HSE06 on r²SCAN geometries predicts that rhombohedral Ga2 O3 (R-3c, no. 167) (corundum lattice, sheared along [2-1-10] on the (0001) plane, remaining stresses kept at zero) (remark: on a coarse k-mesh that may miss the band edges) has a bandgap at the r2SCAN peak stress of 4.23 eV.